First-principles data

Formula  Case  Functional  Remark  Hole optical effective mass [m₀]  Drude plasma frequency [eV]
Si-doped BP (F-43m, 3.12% of P sites substituted, 1.3×10²¹ cm⁻³)  periodic dopants in the neutral charge state, lattice vectors of the r2SCAN-relaxed undoped host, spin-orbit effects omitted  TASK on r2SCAN geometries  the same calculation in HSE06 missed its lab check  0.385  2.19
2H-MoS2 (P63/mmc) with Sb on 2.08% of the S sites (7.7×10²⁰ cm⁻³)  bulk layered crystal, periodic array of neutral dopants, at the undoped r2SCAN+rVV10 lattice, no spin-orbit coupling  r2SCAN on r2SCAN+rVV10 geometries  the same calculation in HSE06 missed its lab check  1.00  1.03